First-principles data

- hexagonal Fe3BO3F3 (space group No. 176): r²SCAN+U (remark: without LO-TO splitting) highest Γ-point phonon frequency 1305 cm-1
- CuAu-I ordered InGaAs2 (space group P-4m2): r²SCAN+rVV10 and r²SCAN max. longitudinal piezo coefficient e 0.18 C/m², largest longitudinal piezoelectric modulus d 1.9 pC/N, maximum shear piezoelectric charge constant 3.7 pC/N, unsigned hydrostatic piezo coefficient dh 0.0 pC/N, max. longitudinal piezo voltage constant g 14.0 mV m/N, largest squared electromechanical coupling coefficient for thickness vibration 0.2 %
- orthorhombic TaGaO4 (space group No. 65): r²SCAN root-mean-square displacement of Ga along one axis at 0 K 0.037 Å, root-mean-square displacement of Ta along one axis at 0 K 0.029 Å, root-mean-square displacement of O along one axis at 0 K 0.052 Å
- AgPF6 (space group Fm-3m), electrons: HSE06 with spin–orbit coupling maximum S²σ/τ at room temperature 3.3 ×10¹⁰ W/(m K² s), maximum S²σ/τ at 600 K 9.3 ×10¹⁰ W/(m K² s), maximum S²σ/τ at 900 K 17 ×10¹⁰ W/(m K² s)
- tetragonal BeZn3Se4 (space group No. 121): r²SCAN (remark: signs depend on the cell's orientation) electronic contribution to the Pockels coefficient r63 1.60 pm/V, electronic contribution to the Pockels coefficient r41 1.62 pm/V
- tetragonal AlZn2AgSe4 (space group No. 121): r²SCAN average on-site force constant of Ag 56 N/m, average on-site force constant of Zn 90 N/m, average on-site force constant of Al 173 N/m, average on-site force constant of Se 138 N/m
- rhombohedral SnGa2SrO6 (space group No. 148): r²SCAN Frohlich constant for electrons 1.90, stabilisation energy of the electron polaron 122 meV, polaron mass for electrons 0.52 m_e, effective LO phonon energy ħω_LO 62 meV
- monoclinic Tl2Mg(SeO4)2·6H2O (space group No. 14): r²SCAN average on-site force constant of Tl 27 N/m, average on-site force constant of Mg 187 N/m, average on-site force constant of H 259 N/m, average on-site force constant of Se 929 N/m, average on-site force constant of O 382 N/m
- orthorhombic SnZrS3 (space group No. 62): HSE06 with spin–orbit coupling 900 K thermoelectric power (TEP) without doping -132 μV/K
- monoclinic NbTaO5 (space group No. 9): r²SCAN electronic contribution to the dielectric constant 5.09, ionic part of the relative permittivity 31.3, refractive index 2.26, refractive index anisotropy (Δn) 0.274, reflectance in the transparent region below the gap 0.149, optical polarizability 12.6 Å³ per formula unit
- rhombohedral In4MnAgS8 (space group No. 160): r²SCAN vibrational Helmholtz energy A_vib at 50 K 34 meV/atom, vibrational Helmholtz energy A_vib at 100 K 30 meV/atom, vibrational Helmholtz energy A_vib at 200 K 11 meV/atom, vibrational Helmholtz energy A_vib at 298 K -19 meV/atom, vibrational Helmholtz energy A_vib at 600 K -151 meV/atom, vibrational Helmholtz energy A_vib at 1000 K -385 meV/atom
- tetragonal Ag2BaSiSe4 (space group No. 121): r²SCAN and r²SCAN+rVV10 (remark: signs depend on the cell's orientation) linear electro-optic coefficient r41 2.11 pm/V, linear electro-optic coefficient r63 1.74 pm/V